First-principles data

compound, symmetry, theory, result
trigonal AgKSeCl₆, "P312, No. 149", r2SCAN+rVV10, nearest neighbours (Se–Cl) 2.42 Å; nearest neighbours (Ag–Cl) 2.72 Å; nearest neighbours (K–Cl) 3.08 Å
tetragonal Sn₂Ni₄Y, "I4/mcm, No. 140", r2SCAN, nearest neighbours (Ni–Ni) 2.47 Å; nearest neighbours (Ni–Sn) 2.51 Å; nearest neighbours (Y–Ni) 2.99 Å
triclinic C₁₀H₉ClO₂, "P-1, No. 2", HSE06, calculated least direct gap 3.56 eV; calculated band gap with spin-orbit coupling 3.50 eV
monoclinic SnI₂, "C2/m, No. 12", r2SCAN+rVV10 shifted to the HSE06 gap, refractive index at long wavelengths 2.74; electronic permittivity 7.52; refractive index at 589 nm 3.12; birefringence at long wavelengths 0.113; birefringence at 589 nm 0.199; onset of direct absorption at 1 per μm 2.41 eV